Simulation summary

HSE06//r2SCAN+rVV10 predicts that the reaction O(surface) + 2 HCl(g) → 2 Cl(surface) + H2O(g) on clean (101) surface of anatase TiO₂ with 3.4 O nm⁻² exchanged for Cl at a ratio of 2 Cl per O (1.16 nm² slab cell) (remark: not checked against measurements) has a mean reaction energy (from zero up to this coverage) of -0.58 eV and a mean reaction energy (from 2.6 per nm² up to this coverage) of -0.22 eV. r2SCAN+rVV10 predicts that Mn_1 on Mo(110) (remark: this method missed its lab check on metal adatoms) has an adsorption energy from the free atom (negative if bound) of -3.312 eV. HSE predicts that aluminum adatom on free-standing single-layer 1T-PtSe₂ (remark: the same atoms are lower as another defect; such sites, shapes and spins missed their lab check) has a net spin moment (charge -1) of 0.0 μB, a distance from the Al atom to its nearest neighbour, Se (charge -1) of 2.32 Å, a height of the Al atom above the sheet's outer atomic plane (charge -1) of 0.24 Å and a Bader charge of the Al atom (charge -1) of 2.12 e. scalar-relativistic MP2 gives a pair of neutral Nb and Os atoms in vacuum (lowest-energy spin-unrestricted solution found) (remark: unlike r2SCAN's) a net number of unpaired spins (0.8 Å apart) of 1 and a net number of unpaired spins (2 Å apart) of 3. DD-PBE0 on HSE06 geometries gives the P_{Si}–Hᵢ pair in orthorhombic Si₂N₂O in No. 36 (charge -1, spin 1/2, about C1 symmetry, nucleus: P with 1 O at 1.63 Å and 1 N at 1.76 Å, part of the defect and with the most spin) (remark: this charge is never the stable one; the isotropic part lacks core polarization) an isotropic ³¹P hyperfine coupling a of 268 MHz and an axial ³¹P hyperfine coupling b (A∥ = a + 2b) of 313 MHz. HSE06 on r2SCAN+rVV10 geometries predicts that Ce-substituted HfO₂ with the tetragonal P42/nmc structure and an Ce cation fraction of 12.5% (zero stress, one Hf₂₈Ce₄O₆₄ special quasirandom structure (SQS)) (remark: not checked against measurements; the tetragonal cell is distorted, and is tetragonal only on average) has a highest filled level relative to the polar Pca21 phase's (aligned at the anions) of -0.03 eV and a lowest empty level relative to the polar Pca21 phase's (aligned at the anions) of -0.11 eV. rev-vdW-DF2//r2SCAN+rVV10 predicts that an inhibitor layer of FC6H4NH2 (bound by FC6H4NH2 + OH* → C6H5NF* + H2O) on amorphous SiO2 with 4.1 OH per nm² (1.45 nm² cell) (remark: r2SCAN+rVV10 missed its lab check on layers' densities and losses; one patch of a glass that a learned potential made; the slab has a lower form; this layer may not form) has a reaction energy per added molecule (from 0 to 0.7 per nm²) of 0.04 eV, a reaction energy per added molecule (from 0.7 to 1.4 per nm²) of 0.17 eV, a reaction energy per added molecule (from 1.4 to 2.1 per nm²) of 0.10 eV and a reaction energy per added molecule (from 2.1 to 2.8 per nm²) of 0.29 eV. HSE gives an O vacancy (charge +1; the missing O was bonded to 2 In and 1 Zn; nearest metals Zn at 1.7 Å, In at 1.8 Å, In at 2.3 Å, In at 3.3 Å and Zn at 3.6 Å) in amorphous ternary oxide containing indium and zinc in a mole ratio of 1 to 2 (remark: not checked against measurements; a learned potential made the glass) an energy relative to the mean of the two neighbouring charge states (positive if this form is never stable) of 1.23 eV. r²SCAN predicts that a Ga atom (bonded to 4 O; 3.91 Å from the defect) (the higher in shift of 2 such) at an O vacancy (charge 0; the missing O was bonded to 2 Ga and 1 Zn; nearest metals Ga at 1.6 Å, Ga at 1.6 Å, Zn at 2.0 Å, Zn at 3.8 Å and In at 3.8 Å) in a-InGaZnO₄ (remark: not checked against measurements; a learned potential made the glass; with the core hole its sign may differ) has an initial-state Ga 1s binding-energy shift (relative to its element's mean in the defect-free film) of 0.23 eV and an initial-state Ga 1s binding-energy shift (relative to the same atom without the defect) of 0.04 eV. r2SCAN+rVV10 gives Al2 on θ-TaN(0001) terminated by a full NH layer in place of the next N (unreacted on the surface) (remark: this method missed its lab check; the program warned about an electronic state; the slab's magnetism may be an artefact; an idealized termination) an energy of the heaped or upright form less the flat-lying form of 1.51 eV. r2SCAN ΔSCF on r2SCAN+rVV10 geometries predicts that an O atom (bonded to H, and to Si and Co of the surface) of intact adsorbed OH on adsorbate-free CoSi₂(111) cut to expose an intact Si-Co-Si sandwich layer (surface coverage 0.91 nm⁻²) (remark: not checked against measurements) has a core-level O 1s binding-energy shift (relative to O bonded to 2 H in gaseous H2O, after adding the adsorbate-free surface's work function) of -2.64 eV, an initial-state part of the O 1s shift (relative to O bonded to 2 H in gaseous H2O, after adding the adsorbate-free surface's work function) of 2.04 eV and a final-state (screening) part of the O 1s shift (relative to O bonded to 2 H in gaseous H2O, after adding the adsorbate-free surface's work function) of -4.68 eV. HSE06 on r2SCAN+rVV10 geometries gives AlN in the B4 (wurtzite) structure ((0001) film with ε_xx = ε_yy = -3% in the film plane, all dipoles reversed together via the layered hexagonal structure) (remark: not checked against measurements) a switching barrier of 700.5 meV per formula unit. r2SCAN ΔSCF on r2SCAN+rVV10 geometries predicts that an N atom (in C6H18HfN3; bonded to 2 C and Hf) of the adsorbed product of the step O-H* + HfCp(NMe2)3 → O-Hf(NMe2)3* + CpH on hydroxylated (-111) surface of monoclinic HfO₂ with 2.3 terminal and 2.3 bridging OH groups per nm² (surface coverage 0.76 nm⁻²) (remark: its lab check passed, but had no case like this; the product may have lower forms) has a core-level N 1s binding energy (from the vacuum level of the adsorbate-free surface, calibrated to one measured line) of 402.69 eV. HSE06 on r2SCAN geometries gives an In atom (with a share of the trapped electrons; neighbours O at 2.24, 2.24, 2.26, 2.26 and 2.30 Å; nearest metal In at 3.07 Å; 1.87 Å from the defect) at an O vacancy (charge 0; the missing O was bonded to 3 In; nearest metals In at 1.3 Å, In at 1.9 Å, In at 2.6 Å, In at 3.6 Å and Zn at 3.8 Å) in amorphous In-Ga-Zn oxide (In:Ga:Zn = 3:1:2) (remark: such values missed their lab check, which had only other elements; a learned potential made the glass) a quadrupole coupling C_Q of ¹¹⁵In of -125 MHz and a field-gradient asymmetry η of 0.23. r2SCAN+rVV10 predicts that one Ru atom on free-standing monolayer 1T-TiS2 with one S vacancy in the upper face (remark: this method missed its lab check) has an energy relative to the free atom (at the transition state for passing through) of -3.31 eV, an energy relative to bulk Ru (at the transition state for passing through) of 3.36 eV and an energy relative to an adatom on the pristine sheet (at the transition state for passing through) of 1.64 eV. CCSD(T)//ωB97X-D3(BJ) gives the gas-phase ion-pair formation e⁻ + ZnMeCl → ZnMe⁺ + Cl⁻ + e⁻ (remark: not checked against measurements) a thermochemical threshold energy at 0 K of 8.46 eV. r²SCAN predicts that Ta at the coincidence interface of Cu(111) with bcc Ta(110) (most stable site, solute coverage 1 per 0.78 nm², surface-cell ratio 14:10, rotation angle 10.2°, Ta strain 3.1% and -2.7%) (remark: an idealized interface, with no sites tried inside the Ta) has a shortest Ta-Cu distance from the solute of 2.57 Å, a shortest Ta-Ta distance from the solute of 2.67 Å, a Bader charge of the Ta solute of 0.80 e and a Voronoi volume of the Ta solute of 14.0 Å³. rev-vdW-DF2//r2SCAN+rVV10 predicts that the reaction [S]* + MoF6 → F* + [S]MoF5* at a full inhibitor layer of butanethiol (bound by BuSH → C4H9* + S* + ½ H2; 2.7 per nm²) on clean W(110) (in-plane cell area 1.48 nm²) (remark: not checked against measurements; from a constrained structure, not a true saddle) has a transition-state energy (relative to the separated reactants) of -0.43 eV and an activation barrier (from the adsorbed state) of 1.20 eV. transition-state theory on rev-vdW-DF2//r2SCAN+rVV10 predicts that the reaction C2H3O2* + H2 → AcOH + H* at a full inhibitor layer of acetic acid (bound by AcOH + OH* → C2H3O2* + H2O; 4.5 per nm²) on hydroxylated monoclinic ZrO2(-111), with 4.5 bridging OH per nm² (1.33 nm² cell, gas at 10 Pa) (remark: r2SCAN+rVV10 missed its lab check on layers' densities and losses; with estimated vibrations) has a Arrhenius activation energy of desorption of the gaseous product (250 °C) of 1.19 eV and a log10 of the rate constant of desorption of the gaseous product in s⁻¹ (250 °C) of 6.2. r2SCAN+rVV10 predicts that polar orthorhombic HfO₂ (space group 29) with cation-site Mg at 3.12% and compensating O vacancies on 1.56% of the O sublattice ((111) layer under equibiaxial strain of -1%, one Hf₃₁MgO₆₃ special quasi-random cell, domain-wall-free polarization reversal through the tetragonal phase) has a mean travel of the anions relative to the cations of 0.553 Å and an effective charge of an anion over its travel of -1.95 e. r2SCAN+rVV10 predicts that the etch step (*Ge)(*Si)(*SiH)SiH + H2O2(g) → (*Ge)(*SiH)SiH(OH) + *Si(OH) (H2O2 breaking the Si-Si back bond; Ge in place of one of the site's Si neighbours) on Si(100)-(2×1):H with one H on each dimer atom (1.18 nm² slab cell) has a length of the new Si-O bond in the product (shorter of two) of 1.68 Å and a length of the new Si-O bond in the product (longer of two) of 1.71 Å. r²SCAN predicts that an O atom (neighbours Ga at 1.97 Å (which has 5 O), Zn at 1.97 Å (4 O), In at 2.06 Å (4 O), In at 2.51 Å (4 O); 2.74 Å from the defect) at an O vacancy holding one H (charge +1; as H on metal; the missing O was bonded to 3 In and 1 Zn; nearest metals Zn at 1.9 Å, In at 2.1 Å, In at 2.5 Å, In at 2.6 Å and Zn at 3.5 Å) in amorphous InGaZnO_x (In/Ga/Zn molar ratio 2/1/1) (remark: not checked against measurements; a learned potential made the glass; without the cell's charged background, about 0.2 eV higher per unit of positive charge; with the core hole its sign may differ) has an initial-state O 1s binding-energy shift (relative to its element's mean in the defect-free film) of 0.33 eV and an initial-state O 1s binding-energy shift (relative to the same atom without the defect) of 0.45 eV. GGA-PBEsol gives Cu (fcc) sigma-3 (112)[1-10] symmetric tilt grain boundary containing Ta (solute concentration at the boundary of 1 atom/0.63 nm²) (remark: only its sign in r2SCAN was checked against measurements) a Rice-Wang change in the work of separation per solute atom (negative if embrittling) (solute left where the cleavage finds it) of 0.74 eV. RPBE//rev-vdW-DF2 predicts that the elementary step CH₂CHC* + * → CHCHC* + H* on Rh(211) has an activation barrier from the adsorbed reactant of 0.38 eV. r2SCAN+rVV10 gives a Cl atom (bonded to Al; accepting an H bond from O; one of 3 alike) of intact adsorbed AlCl3 on OH-covered 4H-SiC (0001) face (one OH per topmost silicon atom) (surface coverage 1.02 nm⁻²) (remark: an idealized termination) a bond length Cl-Al of 2.23 Å, a hydrogen-bond length from H to its acceptor (accepted from O) of 2.01 Å and a height above the adsorbate-free surface's top heavy atom of 2.3 Å. harmonic transition-state theory on RPBE//rev-vdW-DF2 predicts that the dissociation of adsorbed Cp into adsorbed cyclo[CCHCHCHCH] and an adsorbed H atom on the Al-terminated RuAl(100) surface has a log10 of the forward rate constant in s⁻¹ (200 °C) of -3.6, a log10 of the forward rate constant in s⁻¹ (300 °C) of -0.8, a log10 of the forward rate constant in s⁻¹ (400 °C) of 1.1 and a log10 of the backward rate constant in s⁻¹ (300 °C, per site at unit coverages) of 2.6. transition-state theory on rev-vdW-DF2//r2SCAN+rVV10 gives the etch step *NbOF + *F → NbOF2(g) (the Nb is an adatom, and takes F from the terrace) on Nb(110) with 7.3 F/nm² on the terrace (1.23 nm² slab cell) (remark: not checked against measurements; the products lie above the transition state) a log10 of the rate constant of crossing the barrier in s⁻¹ (25 °C) of 0.2, a log10 of the rate constant of crossing the barrier in s⁻¹ (250 °C) of 5.8 and a log10 of the rate constant of crossing the barrier in s⁻¹ (600 °C) of 8.9. detailed balance with unit sticking on r2SCAN+rVV10//rev-vdW-DF2 predicts that the AlF₃/Ir(111) adsorption system (remark: the same calculation in rev-vdW-DF2 missed its lab check on binding energies) has a log10 of the desorption rate constant in s⁻¹ (200 °C) of -0.9, a log10 of the desorption rate constant in s⁻¹ (300 °C) of 2.1 and a log10 of the desorption rate constant in s⁻¹ (400 °C) of 4.1. CCSD(T)//PBE0-D3(BJ) predicts that the gas-phase reaction B(NEt2)3 → BH(NEt2)2 + EtN=CHMe (remark: not checked against measurements) has an activation enthalpy at 298 K (one step) of 283.6 kJ/mol. r2SCAN ΔSCF on r2SCAN+rVV10 geometries predicts that an S atom (in SH; bonded to H, and to Si of the surface; donating an H bond to N) of reacted H2S (split into SH (on Si) and H (on N)) on bare β-Si3N4(0001) (coverage 0.67 per nm²) (remark: its lab check passed, but had no case like this; the surface is metastable, as it has a lower form; other products may be lower) has a core-level S 2p3/2 binding energy (from the vacuum level of the adsorbate-free surface, calibrated to one measured line) of 167.33 eV. transition-state theory on optB88-vdW//r2SCAN+rVV10 (no better than guessing on published processes) predicts that the initial uptake of tricarbonyl(trimethylenemethane)ruthenium after the inhibitor 1,2,4-triazole (100 Pa; a full layer wherever it stays) on clean Ru(0001) vs. SiOCH modelled as methylated a-SiO₂ with 2.8 Si-CH₃/nm² and 1.4 OH/nm² (partial pressure of the precursor: 10 Pa) (remark: r2SCAN+rVV10 missed its lab check on sticking probabilities; first steps on ideal surfaces, not a film's selectivity; one patch of a glass that a learned potential made; the limits are for a further step that takes 1 s or no time; the slab may have a lower form; this approach missed its lab check on selectivity; uptake on Ru(0001) may be too high; uptake on SiOCH may be too low) has a lower limit of log10 of the uptake rate on Ru(0001) over that on SiOCH (250 °C) of -0.6, a lower limit of log10 of the uptake rate on Ru(0001) over that on SiOCH (350 °C) of -2.5, a upper limit of log10 of the uptake rate on Ru(0001) over that on SiOCH (250 °C) of 1.1 and a upper limit of log10 of the uptake rate on Ru(0001) over that on SiOCH (350 °C) of 3.3. r²SCAN gives the C_{O}–Ti_{Ga} pair in monoclinic Ga₂O₃ (charge -1, at a 4-fold site of O and a 6-fold site of Ga, C1 symmetry, local vibrational mode: the only one) (remark: its lab check passed, but had no case like this) a harmonic wavenumber of 930 cm-1 and a harmonic wavenumber (¹³C in place of ¹²C at the defect's C) of 899 cm-1.